Calculated properties

At the TM level, SrAuBi (space group I41md) (remark: doubtful: it includes the strain energy of another functional's geometry) shows an energy difference ΔE with respect to the P-6m2 phase of 37.17 meV per atom.
At the r²SCAN level, Mn2MoN (space group R3m) (remark: doubtful: it includes the strain energy of another functional's geometry) shows an energy difference ΔE with respect to the P-6m2 phase of -70.05 meV per atom.
At the BEEF-vdW level, monoclinic ordered Hf0.75Ti0.25P (space group P2/c) (remark: doubtful: it includes the strain energy of another functional's geometry) shows an energy difference ΔE with respect to the P-6m2 phase of 75.90 meV per atom.